Computed values

RhNb8 (I4/mmm, #139) by PBEsol => lowest optical phonon frequency at Γ (imaginary shown as negative) 120.2 cm⁻¹
Co4PdNi3 (C2/m) by PBEsol => lowest optical phonon frequency at Γ (imaginary shown as negative) 91.16 cm⁻¹
Sb6Se4Te5 (C2/m) by MACE-MPA-0+D3(BJ) (machine-learned potential) => lowest optical phonon frequency at Γ (imaginary shown as negative) 42.40 cm⁻¹
RhZnLaGe2 (I-4m2, #119) by PET-OMat-S (machine-learned potential) => lowest optical phonon frequency at Γ (imaginary shown as negative) 60.85 cm⁻¹